Calculated properties

According to LAK on r2SCAN geometries, an O atom (bonded to 2 In, 1 Ga and 1 Zn at 1.97 to 2.27 Å) in amorphous InGaZnO₄ cooled from the melt at 3 K/ps (defect-free, quenched sample 1) (remark: such values missed their lab check; a learned potential made the glass) has a NQCC C_Q for ¹⁷O of -1.68 MHz.